DFT results

Crystal, System, Method, Remark, Distance from N to its nearest bonded F neighbour [Å], Longest N–F bond [Å], Nitrogen–titanium bond distance to the surface [Å], Height relative to the topmost heavy atom of the surface before adsorption [Å]
clean anatase TiO₂(101), "N atom (bonded to 3 F, and to Ti of the surface) of intact adsorbed NF3, at a coverage of 0.86/nm²", r2SCAN+rVV10, "at best metastable, as a reacted form is lower", 1.36, 1.37, 2.52, 1.6